Calculations on Zn2CaAsSb in P3m1, trigonal with DFT (PBEsol) yield a V/N of 22.6 Å^3/atom.